Cl-covered Si(111), reaction SiH3(g) + Cl* → SiH3Cl(g) (abstraction by a radical) at a surface Si atom, 1.15 nm² cell by HSE06-D3(BJ)//r2SCAN+rVV10 (remark: its k-points omit Γ, so the gap may be too wide) -> post-reaction slab LUMO (vs. vacuum, any volatile product removed) -4.80 eV